First-principles data

| Crystal | Symmetry | System | Functional | Result |
|---|---|---|---|---|
| calcium orthostannate | Pbam | - | HISS | minimum optical phonon frequency ω_min at the Γ point (imaginary modes negative) 110.2 cm⁻¹ |
| YTi2Mn3 | P4/mmm | at the lattice parameters of YTi2Ru3 | PET-OMat-S (machine-learned potential) | minimum optical phonon frequency ω_min at the Γ point (imaginary modes negative) 82.02 cm⁻¹ |
| ordered AlP0.2Sb0.8 | R3m | - | PET-OMat-S (machine-learned potential) | minimum optical phonon frequency ω_min at the Γ point (imaginary modes negative) 38.39 cm⁻¹ |
| Nb5VMo2 | C2 | uniaxial [100] strain of -4.5%, laterally clamped | r²SCAN | minimum optical phonon frequency ω_min at the Γ point (imaginary modes negative) 158.7 cm⁻¹ |
| BNbO4 | I-4 | - | HSE06 | minimum optical phonon frequency ω_min at the Γ point (imaginary modes negative) 32.33 cm⁻¹ |
| PbHgS2 | P-3m1 | - | PET-OMAD-S (machine-learned potential) | minimum optical phonon frequency ω_min at the Γ point (imaginary modes negative) 37.52 cm⁻¹ |
| NaLaHfO4 | P4/nmm | at the lattice parameters of NaLaTiO4 | PBEsol | minimum optical phonon frequency ω_min at the Γ point (imaginary modes negative) -42.38 cm⁻¹; orientationally averaged electronic relative permittivity εr,∞ 4.138; direction-averaged n(0) 2.034; birefringence Δn (ne − no) -0.046 |
| CdZn2S3 | Cc | - | r²SCAN | minimum optical phonon frequency ω_min at the Γ point (imaginary modes negative) 54.77 cm⁻¹; orientationally averaged electronic relative permittivity εr,∞ 5.482; direction-averaged n(0) 2.341 |
| BeSiP2 | I-42d | - | PET-OMAD-S (machine-learned potential) | minimum optical phonon frequency ω_min at the Γ point (imaginary modes negative) 173.5 cm⁻¹; mean phonon thermal conductivity κph at a temperature of 300 K 144.5 W/mK; lattice thermal conductivity κ⊥ (normal to c) at 300 K 144.6 W/mK; c-axis κ_lat at 300 K 144.3 W/mK; isotropic average of the lattice thermal conductivity tensor at 300 K in the absence of isotopic disorder 146.4 W/mK |
| Nb3TaMo4 | P4/mmm | - | MACE-MPA-0 (machine-learned potential) | minimum optical phonon frequency ω_min at the Γ point (imaginary modes negative) 53.05 cm⁻¹ |
| MgLa2SnO6 | R-3 | - | r2SCAN+D3(BJ) | minimum optical phonon frequency ω_min at the Γ point (imaginary modes negative) -29.20 cm⁻¹; orientationally averaged electronic relative permittivity εr,∞ 4.284; direction-averaged n(0) 2.070; birefringence Δn (ne − no) -0.075 |
| MgCd2HgS4 | I-42m | +1% biaxial strain parallel to (001) | r²SCAN | minimum optical phonon frequency ω_min at the Γ point (imaginary modes negative) 42.99 cm⁻¹; orientationally averaged electronic relative permittivity εr,∞ 5.501; direction-averaged n(0) 2.345 |